First-principles data

zinc-blende SiGe in F-43m, vacancy of Ge next to a vacancy of Si, an ordered alloy, charge -1, spin 1/2, about C1 symmetry, nucleus: Si with 3 Ge at 2.40 to 2.51 Å, 5.75 Å from the atom with the most spin by HSE06 hybrid DFT (remark: the ground state is unsure; sensitive to the k-mesh; rough, as it's sensitive to the k-mesh; the isotropic part lacks core polarization) → weakest principal silicon-29 hyperfine coupling 65.5 MHz, intermediate-magnitude principal value of the ²⁹Si hyperfine tensor 65.8 MHz, silicon-29 hyperfine interaction along the principal axis of strongest coupling 79.3 MHz
Si, defect pair of F at an interstitial site and Sn on a lattice site, charge 0, spin 1/2, about Cs symmetry, nucleus: Si with 4 Si at 2.36 Å, 4.45 Å from the atom with the most spin, mean of 3 alike by PBEsol on HSE06 geometries (remark: this charge is never the stable one; probably depends on the cell's size) → net unpaired spin inside the atomic Voronoi polyhedron 0.006 electrons
ZrAuGa in P-6m2, r2SCAN structure by r2SCAN + SOC → G/A (ballistic) across (0001) 0.184 ×10¹⁵ S/m², G/A (ballistic) across (10-10) 0.168 ×10¹⁵ S/m², G/A (ballistic) across (11-20) 0.171 ×10¹⁵ S/m², G/A (ballistic) across (10-11) 0.180 ×10¹⁵ S/m²
ZnGaInO4 in P2/m, defect pair of a vacancy on the In sublattice and a Sn atom occupying an In lattice site, Ga and Zn ordered in rows, charge -1, spin 1/2, on the In site with 6 O at a mean 2.19 Å and the In site with 6 O at a mean 2.19 Å, about C1 symmetry, nucleus: In with 6 O at 2.13 to 2.22 Å, 5.06 Å from the atom with the most spin by r2SCAN on HSE06 geometries (remark: the isotropic part lacks core polarization) → ¹¹⁵In isotropic hyperfine constant -7.83 MHz, ¹¹⁵In dipolar hyperfine coupling T (A∥ = A_iso + 2T) 0.27 MHz
anatase TiO2 with 1 Al for Ti and 1 P for Ti in 16 formula units, lowest arrangement found, stress-free by HSE06 on r2SCAN+rVV10 geometries (remark: the same calculation in r2SCAN+rVV10 missed its lab check; the rutile cell can't hold a distortion that may lower it; these methods wrongly put other TiO2 phases below rutile) → relative phase energy E − E(rutile) -70.6 meV per formula unit
m-HfO2, vacancy on the O sublattice, at the O site with 3 Hf neighbors (average distance 2.08 Å), spin moment 0 μB in the +2 charge state and 1 μB in the +1 charge state by DD-r2SCAN (remark: the host also self-traps holes; such values missed their lab check) → PL band width W(0 K) for hole capture by the +1 state 0.52 eV
short-circuited W(110)/Hf0.5Zr0.5O2(001)/W(110) capacitor with a polar Pca2_1 film, 8 cation planes thick, ordered alloy, bcc W strained to fit the film, abrupt single-domain model, polarization counted from cubic fluorite, with 1/6 O removed for each outermost cation at its top interface, at the top electrode by TASK on r2SCAN+rVV10 geometries (remark: the same calculation in r2SCAN+rVV10 missed its lab check; includes any change in the interface's bonding) → n-type Schottky barrier for P away from the electrode relative to P toward it -0.22 eV
ZrO2 in Pca21, Na on Zr's site, with the pure elements as reservoirs by rev-vdW-DF2 with HSE06 band edges (remark: not checked against measurements) → formation energy with the Fermi level at midgap 6.58 eV, equilibrium charge state for a mid-gap Fermi level -3 e
amorphous SiO2 with 4.1 OH per nm², MoO2Cl2 adsorbed on a full inhibitor layer of pyridine (bound by pyridine → pyridine*; 2.1 per nm²), 1.45 nm² cell, gas at 10 Pa by transition-state theory on HSE06-D3(BJ)//r2SCAN+rVV10 (remark: not checked against measurements; one patch of a glass that a learned potential made; the slab has a lower form; with estimated vibrations) → log10 of the equilibrium fractional coverage by the intact molecule at 400 °C, ignoring reactions -5.4
polar orthorhombic (Pca21) Hf0.5Zr0.5O2 with Gd on 6.25% of the cation sites and compensating vacancies on 1.56% of the O sites, (001) film at -3% biaxial strain, one quasi-random Hf15Zr15Gd2O63 cell, uniform polarization reversal with oxygen crossing the cation planes, through Pbcm by r2SCAN meta-GGA (remark: the same calculation in r2SCAN+rVV10 missed its lab check; real films switch at far lower fields) → intrinsic coercive field for forward switching, from the steepest slope of the energy path 18.1 MV/cm, intrinsic switching field from the maximum slope of the energy path, backward 16.3 MV/cm
breakdown of Mo(CH2CHCH2)(CO) already adsorbed on molybdenum (111) into Mo(CO)* and CH2CHCH2* by optB88-vdW//rev-vdW-DF2 (remark: the same calculation in rev-vdW-DF2 missed its lab check; the saddle has no imaginary mode on a rigid slab; DFT didn't follow the whole path) → energy barrier for the surface reaction from the adsorbed initial state 0.67 eV
gas-phase electron-impact dissociative ionization YHCl2 + e⁻ → Cl⁺ + YHCl + 2e⁻ by PBE0-D3(BJ)//ωB97X-D3(BJ) (remark: not checked against measurements) → thermochemical threshold at 0 K 18.26 eV
P6_3mc ZnO, (0001) film, +3% biaxial strain, single-domain by r2SCAN meta-GGA (remark: not checked against measurements) → C11 200 GPa, C12 112 GPa, C13 103 GPa, C33 160 GPa, C44 45 GPa
TaSi2 in P6222, interstitial Si, in an open site, not as a dumbbell, lowest such form found by PBEsol + dilute-defect thermodynamics with r2SCAN vibrations (remark: not checked against measurements) → log₁₀ of the thermal-equilibrium defect concentration per lattice site at 400 °C at exact stoichiometry -30.1, log10 of the equilibrium defect concentration per lattice site at 400 °C with 0.2 at.% excess Si -23.7, log10 of the equilibrium defect concentration per lattice site at 400 °C with 0.2 at.% excess Ta -36.7
gas-phase reaction Al(CH3CH(CH3)O)(CH3)2 + SiH3NHSiH3 → Al(N(SiH3)2)(CH3)2 + CH3CH(CH3)OH, second reactant: a molecular model of an imide bridge; surface modeled: silicon nitride by ωB97X-D3(BJ) → internuclear separation of the reacting Al–O bond in the first reactant 1.70 Å, MBO(Al–O) for the reacting bond in the first reactant 1.14, Hirshfeld charge of Al in the first reactant 0.61 e, r(H-N) for the reacting bond of reactant 2 1.01 Å, MBO of the reacting H–N bond in reactant 2 0.91
the gas-phase reaction SiF4(NHMe2) → SiF4 + HNMe2 by a collision-limit estimate on r2SCAN-D4//PBE0-D3(BJ) (remark: not checked against measurements) → log10(k∞,max/s⁻¹) at 200 °C 12.0
gas-phase reaction Pd(MeCp)(allyl) → Pd(allyl) + MeCp by a collision-limit estimate on r2SCAN-D4//PBE0-D3(BJ) (remark: not checked against measurements) → log10(k∞,max/s⁻¹) at 200 °C -13.4, log10(k∞,max/s⁻¹) at 300 °C -7.5, log10(k∞,max/s⁻¹) at 400 °C -3.3
AlNi in Pm-3m, B bound to the Al vacancy, B with 8 Ni and 6 Al neighbors by r2SCAN meta-GGA (remark: not checked against measurements; the lone vacancy reconstructs, with one Ni atom moved from its own site to a site of Al) → ZPE-uncorrected E_bind(B_i–vacancy) with attraction taken as positive 2.91 eV, ZPE-corrected binding energy of interstitial boron to the vacancy (positive for attraction) 2.99 eV
intermediate in the aqueous cleavage of the Si-O bond of Si(OH)2-O in the ring Si(OH)2O(Si(OH)2O)2 (a cluster model of strained SiO2) by HF, 3 further explicit waters, etchant at 1 mol/L, associative path; at this point: adduct by B3LYP-D4/C-PCM → distance between the central Si and the leaving O 1.732 Å, Si–F bond distance (new bond) 1.730 Å, ∠(new ligand–central atom–leaving group) 175 deg
oxidative attack of H2O2 on the Si–Si bond of Si(OH)3–SiH3 (a cluster representing silicon) in water, explicit solvation by 2 extra waters, 1 molar etchant, oxidation in more than one elementary step by ωB97M-V/SMD//B3LYP-D4 (remark: this method missed its lab check) → electronic energy of the exit-channel complex relative to the separated-reactant asymptote -596.3 kJ mol⁻¹
wurtzite Al0.67Sc0.33N with Hf on 2.08% of the cation sites and C on 2.08% of the anion sites, σ = 0, single SQS configuration, Al31Sc16HfCN47 by r2SCAN+rVV10 → Bader charge of Al (average) 2.49 e, Bader charge of Sc (average) 1.88 e, Bader charge of Hf (average) 2.29 e, Bader charge of N (average) -2.27 e, Bader charge of C (average) -3.01 e
gas-phase reaction BMe2(hfac) → BMe2 + hfac, hfac: hexafluoroacetylacetonato by a collision-limit estimate on PBE0-D3(BJ) (remark: not checked against measurements) → log10(k∞,max/s⁻¹) at 200 °C -37.6, log10(k∞,max/s⁻¹) at 300 °C -27.2, log10(k∞,max/s⁻¹) at 400 °C -20.0
bare C54-TiSi2(001), reaction Hf(NMe2)4 → C8H23HfN4* + H* (by C-H scission; Hf(NMe2)4 = tetrakis(dimethylamido)hafnium), 1.57 nm² cell by RPBE//r2SCAN+rVV10 (remark: r2SCAN+rVV10 missed its lab check on barriers; the slab has a lower form) → surface reaction barrier starting from the adsorbed state 1.12 eV, transition-state level, with the zero of energy at the separated reactants 0.68 eV
reaction Al(C2H5)(acac)* → Al(acac)* + C2H5* on Al/Co-terminated CoAl(110), acac: acetylacetonate by rev-vdW-DF2 (remark: this method puts whole depositions too far uphill; the program warned about an electronic state) → energy of reaction with all species adsorbed separately 0.24 eV
Ru(0001) without adsorbates, one impact of a neutral 15 eV Ar atom, impact along the surface normal, target point offset 0.1 Å from the highest Ru, initial lateral distances 0.10 Å to top Ru and 1.48 Å to subsurface Ru (2.0 Å deep), substrate temperature 0 K, depths referenced to the highest host atom, positive inward by r2SCAN molecular dynamics (remark: one trajectory, not a mean) → distance from the projectile to the nearest atom at 1.3 fs 4.14 Å, distance from the projectile to the nearest atom at 8.9 fs 3.49 Å, distance from the projectile to the nearest atom at 16.6 fs 2.84 Å, distance from the projectile to the nearest atom at 24.3 fs 2.19 Å, distance from the projectile to the nearest atom at 34.9 fs 1.61 Å, distance from the projectile to the nearest atom at 54.8 fs 2.90 Å
abstraction reaction Ni(dmap)2(g) + H(g) → Ni(CH3N(CH3)CH2CH(CH2)O)(dmap)(g) + H2(g), dmap: 1-dimethylamino-2-propoxide by ωB97X-D3(BJ) → internuclear separation of the reacting C–H bond in the first reactant 1.10 Å, MBO(C–H) for the reacting bond in the first reactant 0.96, Hirshfeld charge of Ni in the first reactant 0.17 e, Hirshfeld charge q(C) at the first reactant's reaction site -0.13 e
fcc Ir(111)/Ir(111) interface with 12.1 × 10¹⁴ H atoms/cm² between the two sides, aligned leads with parallel close-packed rows, layers given bottom to top by r2SCAN + Landauer transport (remark: this method missed its lab check on sharp joins of pure metals; an idealized interface) → ASR (area-specific resistance) 0.287 fΩ m², average electron reflection coefficient 35.2 %, ballistic Landauer conductance per unit area 1.228 ×10¹⁵ S/m²
HfBr4 in C2/c by rev-vdW-DF2 (remark: not checked against measurements; has imaginary modes) → Δ_fH at T = 298 K, harmonic, referenced to Hf(s) + Br2(g) at p(Br2) = 1 bar -1.631 eV atom⁻¹
boron–xenon neutral-atom pair in isolation, lowest state found, φ defined by V(r) = (Z_1Z_2e²/4πε_0r)φ(r) by scalar-relativistic r2SCAN (remark: not checked against measurements) → screening function φ(0.45 Å) 0.0940, screening function φ(0.5 Å) 0.0791, screening function φ(0.6 Å) 0.0559, screening function φ(0.7 Å) 0.0402, screening function φ(0.8 Å) 0.0299, screening function φ(0.9 Å) 0.0227
reaction CN* → C* + N* on Si-terminated tetragonal MoSi2(112) by optB88-vdW//rev-vdW-DF2 (remark: the same calculation in rev-vdW-DF2 missed its lab check; the surface itself rearranges; a much lower path may exist) → energy barrier for the surface reaction from the adsorbed initial state 1.85 eV
gaseous AlH3(OMe2), name: (dimethyl ether)trihydridoaluminium by binary-encounter-Bethe (BEB) theory on Hartree-Fock orbitals with an ωB97M-V threshold (remark: not checked against measurements) → total ionisation cross section σ_ion for 10 eV electrons 0.0299 Å², total ionisation cross section σ_ion for 12 eV electrons 0.871 Å², total ionisation cross section σ_ion for 15 eV electrons 2.16 Å², total ionisation cross section σ_ion for 20 eV electrons 4.59 Å², total ionisation cross section σ_ion for 30 eV electrons 8.19 Å², total ionisation cross section σ_ion for 50 eV electrons 10.9 Å²
reaction COF2(g) + e⁻ → FCO⁺(g) + F(g) + 2e⁻ by r2SCAN-D4//ωB97X-D3(BJ) (remark: not checked against measurements) → thermochemical threshold at 0 K 14.65 eV